gaseous AlCl2(NCO), name: dichloro(isocyanato)aluminium by binary-encounter-Bethe (BEB) theory on Hartree-Fock orbitals with an ωB97M-V threshold (remark: not checked against measurements) => rate coefficient for ionization by electron impact (Maxwell–Boltzmann distribution, k_BT_e = 2 eV) 1.2e-16 m³/s, rate coefficient for ionization by electron impact (Maxwell–Boltzmann distribution, k_BT_e = 3 eV) 1.4e-15 m³/s, rate coefficient for ionization by electron impact (Maxwell–Boltzmann distribution, k_BT_e = 5 eV) 1.2e-14 m³/s, rate coefficient for ionization by electron impact (Maxwell–Boltzmann distribution, k_BT_e = 10 eV) 7.3e-14 m³/s
gaseous GeF4(OMe2), name: (dimethyl ether)tetrafluorogermanium by binary-encounter-Bethe (BEB) theory on Hartree-Fock orbitals with an ωB97M-V threshold (remark: not checked against measurements) => rate coefficient for ionization by electron impact (Maxwell–Boltzmann distribution, k_BT_e = 2 eV) 4.5e-17 m³/s, rate coefficient for ionization by electron impact (Maxwell–Boltzmann distribution, k_BT_e = 3 eV) 6.2e-16 m³/s, rate coefficient for ionization by electron impact (Maxwell–Boltzmann distribution, k_BT_e = 5 eV) 6.6e-15 m³/s, rate coefficient for ionization by electron impact (Maxwell–Boltzmann distribution, k_BT_e = 10 eV) 5.3e-14 m³/s
gaseous Zn(OH)(iPr-amd), name: (N,N'-diisopropylacetamidinato)(hydroxo)zinc by binary-encounter-Bethe (BEB) theory on Hartree-Fock orbitals with an ωB97M-V threshold (remark: not checked against measurements) => rate coefficient for ionization by electron impact (Maxwell–Boltzmann distribution, k_BT_e = 2 eV) 6.7e-16 m³/s, rate coefficient for ionization by electron impact (Maxwell–Boltzmann distribution, k_BT_e = 3 eV) 4.8e-15 m³/s, rate coefficient for ionization by electron impact (Maxwell–Boltzmann distribution, k_BT_e = 5 eV) 3.1e-14 m³/s, rate coefficient for ionization by electron impact (Maxwell–Boltzmann distribution, k_BT_e = 10 eV) 1.7e-13 m³/s
gaseous SiCl(OMe)3, name: chlorotrimethoxysilane by binary-encounter-Bethe (BEB) theory on Hartree-Fock orbitals with an ωB97M-V threshold (remark: not checked against measurements) => rate coefficient for ionization by electron impact (Maxwell–Boltzmann distribution, k_BT_e = 2 eV) 2.1e-16 m³/s, rate coefficient for ionization by electron impact (Maxwell–Boltzmann distribution, k_BT_e = 3 eV) 2.1e-15 m³/s, rate coefficient for ionization by electron impact (Maxwell–Boltzmann distribution, k_BT_e = 5 eV) 1.7e-14 m³/s, rate coefficient for ionization by electron impact (Maxwell–Boltzmann distribution, k_BT_e = 10 eV) 1e-13 m³/s
gaseous Pt(PF3)4, name: tetrakis(trifluorophosphine)platinum by binary-encounter-Bethe (BEB) theory on Hartree-Fock orbitals with an ωB97M-V threshold (remark: not checked against measurements; Hartree-Fock's electronic state may differ from DFT's) => rate coefficient for ionization by electron impact (Maxwell–Boltzmann distribution, k_BT_e = 2 eV) 3.5e-16 m³/s, rate coefficient for ionization by electron impact (Maxwell–Boltzmann distribution, k_BT_e = 3 eV) 2.6e-15 m³/s, rate coefficient for ionization by electron impact (Maxwell–Boltzmann distribution, k_BT_e = 5 eV) 1.8e-14 m³/s, rate coefficient for ionization by electron impact (Maxwell–Boltzmann distribution, k_BT_e = 10 eV) 1.1e-13 m³/s
gaseous EtOH, name: ethanol by binary-encounter-Bethe (BEB) theory on Hartree-Fock orbitals with an ωB97M-V threshold (remark: not checked against measurements) => rate coefficient for ionization by electron impact (Maxwell–Boltzmann distribution, k_BT_e = 2 eV) 8.9e-17 m³/s, rate coefficient for ionization by electron impact (Maxwell–Boltzmann distribution, k_BT_e = 3 eV) 8.9e-16 m³/s, rate coefficient for ionization by electron impact (Maxwell–Boltzmann distribution, k_BT_e = 5 eV) 7e-15 m³/s, rate coefficient for ionization by electron impact (Maxwell–Boltzmann distribution, k_BT_e = 10 eV) 4.2e-14 m³/s
gaseous Zr(NCO)(OMe)3, name: (isocyanato)trimethoxozirconium by binary-encounter-Bethe (BEB) theory on Hartree-Fock orbitals with an ωB97M-V threshold (remark: not checked against measurements; Hartree-Fock's electronic state may differ from DFT's) => rate coefficient for ionization by electron impact (Maxwell–Boltzmann distribution, k_BT_e = 2 eV) 2.9e-16 m³/s, rate coefficient for ionization by electron impact (Maxwell–Boltzmann distribution, k_BT_e = 3 eV) 2.7e-15 m³/s, rate coefficient for ionization by electron impact (Maxwell–Boltzmann distribution, k_BT_e = 5 eV) 2e-14 m³/s, rate coefficient for ionization by electron impact (Maxwell–Boltzmann distribution, k_BT_e = 10 eV) 1.2e-13 m³/s
gaseous Hf(SiMe3)Cl3, name: trichloro(trimethylsilyl)hafnium by binary-encounter-Bethe (BEB) theory on Hartree-Fock orbitals with an ωB97M-V threshold (remark: not checked against measurements; Hartree-Fock's electronic state may differ from DFT's) => rate coefficient for ionization by electron impact (Maxwell–Boltzmann distribution, k_BT_e = 2 eV) 5.6e-16 m³/s, rate coefficient for ionization by electron impact (Maxwell–Boltzmann distribution, k_BT_e = 3 eV) 4.6e-15 m³/s, rate coefficient for ionization by electron impact (Maxwell–Boltzmann distribution, k_BT_e = 5 eV) 3.1e-14 m³/s, rate coefficient for ionization by electron impact (Maxwell–Boltzmann distribution, k_BT_e = 10 eV) 1.7e-13 m³/s
gaseous SiMe3(CF3), name: trimethyl(trifluoromethyl)silane by binary-encounter-Bethe (BEB) theory on Hartree-Fock orbitals with an ωB97M-V threshold (remark: not checked against measurements) => rate coefficient for ionization by electron impact (Maxwell–Boltzmann distribution, k_BT_e = 2 eV) 1.6e-16 m³/s, rate coefficient for ionization by electron impact (Maxwell–Boltzmann distribution, k_BT_e = 3 eV) 1.7e-15 m³/s, rate coefficient for ionization by electron impact (Maxwell–Boltzmann distribution, k_BT_e = 5 eV) 1.4e-14 m³/s, rate coefficient for ionization by electron impact (Maxwell–Boltzmann distribution, k_BT_e = 10 eV) 8.5e-14 m³/s
gaseous AlH(NiPr2), name: (diisopropylamido)hydridoaluminium by binary-encounter-Bethe (BEB) theory on Hartree-Fock orbitals with an ωB97M-V threshold (remark: not checked against measurements) => rate coefficient for ionization by electron impact (Maxwell–Boltzmann distribution, k_BT_e = 2 eV) 1e-15 m³/s, rate coefficient for ionization by electron impact (Maxwell–Boltzmann distribution, k_BT_e = 3 eV) 5.8e-15 m³/s, rate coefficient for ionization by electron impact (Maxwell–Boltzmann distribution, k_BT_e = 5 eV) 3.2e-14 m³/s, rate coefficient for ionization by electron impact (Maxwell–Boltzmann distribution, k_BT_e = 10 eV) 1.5e-13 m³/s
gaseous SnClI2, name: chlorodiiodotin by binary-encounter-Bethe (BEB) theory on Hartree-Fock orbitals with an ωB97M-V threshold (remark: not checked against measurements) => rate coefficient for ionization by electron impact (Maxwell–Boltzmann distribution, k_BT_e = 2 eV) 7.3e-16 m³/s, rate coefficient for ionization by electron impact (Maxwell–Boltzmann distribution, k_BT_e = 3 eV) 5.5e-15 m³/s, rate coefficient for ionization by electron impact (Maxwell–Boltzmann distribution, k_BT_e = 5 eV) 3.2e-14 m³/s, rate coefficient for ionization by electron impact (Maxwell–Boltzmann distribution, k_BT_e = 10 eV) 1.5e-13 m³/s
gaseous AlMe3(NCMe), name: (acetonitrile)trimethylaluminium by binary-encounter-Bethe (BEB) theory on Hartree-Fock orbitals with an ωB97M-V threshold (remark: not checked against measurements) => rate coefficient for ionization by electron impact (Maxwell–Boltzmann distribution, k_BT_e = 2 eV) 7.5e-16 m³/s, rate coefficient for ionization by electron impact (Maxwell–Boltzmann distribution, k_BT_e = 3 eV) 5.1e-15 m³/s, rate coefficient for ionization by electron impact (Maxwell–Boltzmann distribution, k_BT_e = 5 eV) 2.9e-14 m³/s, rate coefficient for ionization by electron impact (Maxwell–Boltzmann distribution, k_BT_e = 10 eV) 1.4e-13 m³/s
gaseous PdF2, name: palladium difluoride by binary-encounter-Bethe (BEB) theory on Hartree-Fock orbitals with an ωB97M-V threshold (remark: not checked against measurements; Hartree-Fock's electronic state may differ from DFT's; a ground state's spin is unsure) => rate coefficient for ionization by electron impact (Maxwell–Boltzmann distribution, k_BT_e = 2 eV) 2.3e-17 m³/s, rate coefficient for ionization by electron impact (Maxwell–Boltzmann distribution, k_BT_e = 3 eV) 3.3e-16 m³/s, rate coefficient for ionization by electron impact (Maxwell–Boltzmann distribution, k_BT_e = 5 eV) 3.5e-15 m³/s, rate coefficient for ionization by electron impact (Maxwell–Boltzmann distribution, k_BT_e = 10 eV) 2.7e-14 m³/s
gaseous MoO2ClI, name: chloroiododioxomolybdenum by binary-encounter-Bethe (BEB) theory on Hartree-Fock orbitals with an ωB97M-V threshold (remark: not checked against measurements; Hartree-Fock's electronic state may differ from DFT's) => rate coefficient for ionization by electron impact (Maxwell–Boltzmann distribution, k_BT_e = 2 eV) 3.2e-16 m³/s, rate coefficient for ionization by electron impact (Maxwell–Boltzmann distribution, k_BT_e = 3 eV) 2.7e-15 m³/s, rate coefficient for ionization by electron impact (Maxwell–Boltzmann distribution, k_BT_e = 5 eV) 1.8e-14 m³/s, rate coefficient for ionization by electron impact (Maxwell–Boltzmann distribution, k_BT_e = 10 eV) 9.3e-14 m³/s
gaseous Al(NEtMe)3, name: tris(ethylmethylamido)aluminium by binary-encounter-Bethe (BEB) theory on Hartree-Fock orbitals with an ωB97M-V threshold (remark: not checked against measurements) => rate coefficient for ionization by electron impact (Maxwell–Boltzmann distribution, k_BT_e = 2 eV) 1.2e-15 m³/s, rate coefficient for ionization by electron impact (Maxwell–Boltzmann distribution, k_BT_e = 3 eV) 7.7e-15 m³/s, rate coefficient for ionization by electron impact (Maxwell–Boltzmann distribution, k_BT_e = 5 eV) 4.5e-14 m³/s, rate coefficient for ionization by electron impact (Maxwell–Boltzmann distribution, k_BT_e = 10 eV) 2.3e-13 m³/s
gaseous RhO3, name: rhodium trioxide by binary-encounter-Bethe (BEB) theory on Hartree-Fock orbitals with an ωB97M-V threshold (remark: not checked against measurements; its ionization threshold is unsure; Hartree-Fock's electronic state may differ from DFT's; spin-contaminated) => rate coefficient for ionization by electron impact (Maxwell–Boltzmann distribution, k_BT_e = 2 eV) 4.5e-17 m³/s, rate coefficient for ionization by electron impact (Maxwell–Boltzmann distribution, k_BT_e = 3 eV) 5.6e-16 m³/s, rate coefficient for ionization by electron impact (Maxwell–Boltzmann distribution, k_BT_e = 5 eV) 5.2e-15 m³/s, rate coefficient for ionization by electron impact (Maxwell–Boltzmann distribution, k_BT_e = 10 eV) 3.6e-14 m³/s
gaseous FeI(CO), name: carbonyliodoiron by binary-encounter-Bethe (BEB) theory on Hartree-Fock orbitals with an ωB97M-V threshold (remark: not checked against measurements; Hartree-Fock's electronic state may differ from DFT's) => rate coefficient for ionization by electron impact (Maxwell–Boltzmann distribution, k_BT_e = 2 eV) 4.9e-16 m³/s, rate coefficient for ionization by electron impact (Maxwell–Boltzmann distribution, k_BT_e = 3 eV) 3.4e-15 m³/s, rate coefficient for ionization by electron impact (Maxwell–Boltzmann distribution, k_BT_e = 5 eV) 1.9e-14 m³/s, rate coefficient for ionization by electron impact (Maxwell–Boltzmann distribution, k_BT_e = 10 eV) 8.6e-14 m³/s
gaseous IrI4, name: iridium tetraiodide by binary-encounter-Bethe (BEB) theory on Hartree-Fock orbitals with an ωB97M-V threshold (remark: not checked against measurements; its ionization threshold is unsure; Hartree-Fock's electronic state may differ from DFT's) => rate coefficient for ionization by electron impact (Maxwell–Boltzmann distribution, k_BT_e = 2 eV) 1.2e-15 m³/s, rate coefficient for ionization by electron impact (Maxwell–Boltzmann distribution, k_BT_e = 3 eV) 8.4e-15 m³/s, rate coefficient for ionization by electron impact (Maxwell–Boltzmann distribution, k_BT_e = 5 eV) 4.8e-14 m³/s, rate coefficient for ionization by electron impact (Maxwell–Boltzmann distribution, k_BT_e = 10 eV) 2.1e-13 m³/s
gaseous Rh(acac)3, name: tris(acetylacetonato)rhodium by binary-encounter-Bethe (BEB) theory on Hartree-Fock orbitals with an ωB97M-V threshold (remark: not checked against measurements; Hartree-Fock's electronic state may differ from DFT's) => rate coefficient for ionization by electron impact (Maxwell–Boltzmann distribution, k_BT_e = 2 eV) 1.4e-15 m³/s, rate coefficient for ionization by electron impact (Maxwell–Boltzmann distribution, k_BT_e = 3 eV) 9e-15 m³/s, rate coefficient for ionization by electron impact (Maxwell–Boltzmann distribution, k_BT_e = 5 eV) 5.4e-14 m³/s, rate coefficient for ionization by electron impact (Maxwell–Boltzmann distribution, k_BT_e = 10 eV) 2.9e-13 m³/s
gaseous Hf(EtCp)(NMe2)2, name: bis(dimethylamido)(ethylcyclopentadienyl)hafnium by binary-encounter-Bethe (BEB) theory on Hartree-Fock orbitals with an ωB97M-V threshold (remark: not checked against measurements; Hartree-Fock's electronic state may differ from DFT's) => rate coefficient for ionization by electron impact (Maxwell–Boltzmann distribution, k_BT_e = 2 eV) 2.9e-15 m³/s, rate coefficient for ionization by electron impact (Maxwell–Boltzmann distribution, k_BT_e = 3 eV) 1.3e-14 m³/s, rate coefficient for ionization by electron impact (Maxwell–Boltzmann distribution, k_BT_e = 5 eV) 6.1e-14 m³/s, rate coefficient for ionization by electron impact (Maxwell–Boltzmann distribution, k_BT_e = 10 eV) 2.7e-13 m³/s
gaseous ZrCl4(SMe2), name: tetrachloro(dimethyl sulfide)zirconium by binary-encounter-Bethe (BEB) theory on Hartree-Fock orbitals with an ωB97M-V threshold (remark: not checked against measurements; Hartree-Fock's electronic state may differ from DFT's) => rate coefficient for ionization by electron impact (Maxwell–Boltzmann distribution, k_BT_e = 2 eV) 3.8e-16 m³/s, rate coefficient for ionization by electron impact (Maxwell–Boltzmann distribution, k_BT_e = 3 eV) 3.8e-15 m³/s, rate coefficient for ionization by electron impact (Maxwell–Boltzmann distribution, k_BT_e = 5 eV) 2.9e-14 m³/s, rate coefficient for ionization by electron impact (Maxwell–Boltzmann distribution, k_BT_e = 10 eV) 1.6e-13 m³/s
gaseous Ru(OAc)3, name: tris(acetato)ruthenium by binary-encounter-Bethe (BEB) theory on Hartree-Fock orbitals with an ωB97M-V threshold (remark: not checked against measurements; its ionization threshold is unsure; Hartree-Fock's electronic state may differ from DFT's) => rate coefficient for ionization by electron impact (Maxwell–Boltzmann distribution, k_BT_e = 2 eV) 3e-16 m³/s, rate coefficient for ionization by electron impact (Maxwell–Boltzmann distribution, k_BT_e = 3 eV) 2.7e-15 m³/s, rate coefficient for ionization by electron impact (Maxwell–Boltzmann distribution, k_BT_e = 5 eV) 2.1e-14 m³/s, rate coefficient for ionization by electron impact (Maxwell–Boltzmann distribution, k_BT_e = 10 eV) 1.3e-13 m³/s
gaseous ZrClBr3, name: tribromochlorozirconium by binary-encounter-Bethe (BEB) theory on Hartree-Fock orbitals with an ωB97M-V threshold (remark: not checked against measurements; Hartree-Fock's electronic state may differ from DFT's) => rate coefficient for ionization by electron impact (Maxwell–Boltzmann distribution, k_BT_e = 2 eV) 3.2e-16 m³/s, rate coefficient for ionization by electron impact (Maxwell–Boltzmann distribution, k_BT_e = 3 eV) 3.3e-15 m³/s, rate coefficient for ionization by electron impact (Maxwell–Boltzmann distribution, k_BT_e = 5 eV) 2.4e-14 m³/s, rate coefficient for ionization by electron impact (Maxwell–Boltzmann distribution, k_BT_e = 10 eV) 1.3e-13 m³/s
gaseous Si(OH), name: hydroxosilicon by binary-encounter-Bethe (BEB) theory on Hartree-Fock orbitals with an ωB97M-V threshold (remark: not checked against measurements) => rate coefficient for ionization by electron impact (Maxwell–Boltzmann distribution, k_BT_e = 2 eV) 8.5e-16 m³/s, rate coefficient for ionization by electron impact (Maxwell–Boltzmann distribution, k_BT_e = 3 eV) 3.8e-15 m³/s, rate coefficient for ionization by electron impact (Maxwell–Boltzmann distribution, k_BT_e = 5 eV) 1.5e-14 m³/s, rate coefficient for ionization by electron impact (Maxwell–Boltzmann distribution, k_BT_e = 10 eV) 5.4e-14 m³/s